Computed values

crystal & system & functional & remark & cell spin magnetic moment [μB] & highest spin magnetic moment among all atomic sites [μB] \\
\hline
C & substitutional B atom (B$_\text{C}$) in a sheet, 1 in 32 & PBE+D3(BJ) & doubtful: the moment doesn't fit the electron count, so bands are partly filled on this k-mesh & 0.527 & 0.015 \\